Si dangling bond (backed by three O) with Al in place of the Si near the interface of SiO2 on Si0.5Ge0.5(001) strained to Si, 3.2 Å into the amorphous SiO2 from interface 2 by HISS (remark: one site in one model; a hybrid's energy for a metal is a doubtful reference; not checked against measurements) => passivation reaction energy (negative if exothermic) exchanging atoms with fcc Al and Si (Fermi level at mid-gap of Si0.5Ge0.5) -2.28 eV